At the DFT (r2SCAN) level, nickel monoaluminide (2 1 0) in Pm-3m (15.4 Å slab, relaxed in the 1×1 cell, cut between atomic planes 0.64 Å apart, with Ni outermost on one side and Al on the other, on the side cut with Ni outermost, for the Ni atom 1.14 Å below the outermost atom) (remark: r2SCAN probably overstates the clean faces' magnetism) shows an outward relaxation relative to the bulk-terminated position of -0.02 Å, a displacement parallel to the surface from the ideal bulk site of 0.05 Å, a Bader charge of -1.54 e and a shortest nickel-aluminum distance of 2.428 Å.